monoclinic HfO2(11-1) on an anti-Ruddlesden–Popper Ca4Bi2O(001) substrate was studied in r2SCAN+rVV10, where its separation work equals 0.752 J/m², its minimum distance across the interface d_min equals 2.29 angstrom and its interface dipole potential equals -0.481 eV.

P-3m1 Sb2Te(0001) on P63mc ZnS(0001)A [4H polytype] was studied in r2SCAN+rVV10 (remark: this method failed a lab check: work of separation), where its separation work equals 0.506 J/m².

Within r2SCAN+rVV10, cubic TiN(100) on a rhombohedral Ba2PCl(10-14) substrate (remark: this method failed a lab check: work of separation) is found to have a separation work of 0.741 J/m².

hexagonal AlB2(10-11) on an orthorhombic Sr2Nb2O7(010) substrate was studied in r2SCAN+rVV10 (remark: this method failed a lab check: work of separation), where its separation work equals 1.35 J/m².

Within r2SCAN+rVV10, I4/mmm In(101) on P-3m1 Ti2O(01-11) is found to have a separation work of 1.97 J/m², a minimum distance across the interface d_min of 2.78 angstrom and a contact potential difference Φ(In) − Φ(Ti2O) of 0.436 eV.

Within r2SCAN+rVV10, half-Heusler YPtSb(110) on a B1 NaI(110) substrate, lattice match 3 is found to have a separation work of 1.02 J/m², a minimum distance across the interface d_min of 3.06 angstrom and an interface dipole potential of 0.931 eV.

rhombohedral SrCeN2(10-14) on a tetragonal Ba3SiO5(001) substrate was studied in r2SCAN+rVV10, where its separation work equals 0.743 J/m², its minimum distance across the interface d_min equals 2.22 angstrom and its interface dipole potential equals 1.80 eV.

hexagonal ZnS(10-10) [4H polytype] on a tetragonal InGaP2(001) [zincblende (100)] substrate was studied in r2SCAN+rVV10, where its separation work equals 0.660 J/m², its minimum distance across the interface d_min equals 2.33 angstrom and its interface dipole potential equals 0.491 eV.

Within r2SCAN+rVV10, cubic Rb2TeCl6(110) on a tetragonal CuGaS2(110) substrate is found to have a separation work of 0.300 J/m², a minimum distance across the interface d_min of 2.41 angstrom and an interface dipole potential of -1.05 eV.

Within r2SCAN+rVV10, tetragonal TaO2(100) on a monoclinic Ba2ZnO3(010) substrate (remark: this method failed a lab check: work of separation) is found to have a separation work of 0.449 J/m².

fcc Au(111) on a monoclinic Cu2GeS3(010) substrate was studied in r2SCAN+rVV10 (remark: this method failed a lab check: work of separation), where its separation work equals 1.04 J/m².

Within r2SCAN+rVV10, P4/nmm TmOI(001) on I-42d CuAlTe2(001) is found to have a separation work of 0.122 J/m², a minimum distance across the interface d_min of 3.93 angstrom and an interface dipole potential of -0.0661 eV.

the Al2O3(01−12) (corundum type)/Cr(110) interface was studied in r2SCAN+rVV10 (remark: this method failed a lab check: a work of adhesion's change between two substrates), where its ideal work of separation (W_sep) equals 1.85 J/m², its work of adhesion Wad (at most 2γ_metal) equals 1.85 J/m² and its contact angle equals 114 degrees. Measurements on Cr on Al2O3 find a work of adhesion of 2.02 J/m² (single crystal, (0001) face, liquid metal).

Within r2SCAN+rVV10, fcc Au(111) on a monoclinic MnPS3(001) substrate (remark: this method failed a lab check: work of separation) is found to have a separation work of 0.478 J/m².

Within r2SCAN+rVV10, Pmmm KAuO2(011) on F-43m ZnTe(110), fit 2 is found to have a separation work of 0.321 J/m², a minimum distance across the interface d_min of 2.10 angstrom and an interface dipole potential of -0.590 eV.

fcc Au(111) on a tetragonal Ba2CaWO6(101) substrate, lattice match 3 was studied in r2SCAN+rVV10 (remark: this method failed a lab check: work of separation), where its separation work equals 0.607 J/m².

cubic Li2Se(111) on a rhombohedral RbSmO2(0001) substrate was studied in r2SCAN+rVV10, where its separation work equals 0.160 J/m², its minimum distance across the interface d_min equals 3.08 angstrom and its interface dipole potential equals 0.460 eV.

Within r2SCAN+rVV10, P-3m1 Sb2Te(0001) on Fm-3m VN(100) is found to have a separation work of 0.544 J/m², a minimum distance across the interface d_min of 2.95 angstrom and a contact potential difference Φ(Sb2Te) − Φ(VN) of 0.445 eV.

hexagonal PbI2(0001) [4H polytype] on a hexagonal BeO(10-10) substrate was studied in r2SCAN+rVV10, where its separation work equals 0.250 J/m², its minimum distance across the interface d_min equals 3.43 angstrom and its interface dipole potential equals -0.0475 eV.

Within r2SCAN+rVV10, R-3m RbHoS2(10-14) on R-3c InBO3(10-11) is found to have a separation work of 0.929 J/m², a minimum distance across the interface d_min of 2.29 angstrom and an interface dipole potential of -0.701 eV.

monoclinic MnPS3(001) on an orthorhombic GdAlO3(110) substrate was studied in r2SCAN+rVV10, where its separation work equals 0.367 J/m², its minimum distance across the interface d_min equals 2.91 angstrom and its interface dipole potential equals -0.576 eV.

Within r2SCAN+rVV10, trigonal MgBr2(0001) on a tetragonal CuInS2(101) substrate is found to have a separation work of 0.172 J/m², a minimum distance across the interface d_min of 3.41 angstrom and an interface dipole potential of -0.0882 eV.

bcc Li(110) on an orthorhombic Ir3Si4(100) substrate was studied in r2SCAN+rVV10, where its separation work equals 2.59 J/m², its minimum distance across the interface d_min equals 2.37 angstrom and its contact potential difference Φ(Li) − Φ(Ir3Si4) equals -1.25 eV.

α2-Ti3Al(0001) on an orthorhombic CrB(021) substrate was studied in r2SCAN+rVV10, where its separation work equals 7.20 J/m², its minimum distance across the interface d_min equals 2.18 angstrom and its contact potential difference Φ(Ti3Al) − Φ(CrB) equals -1.01 eV.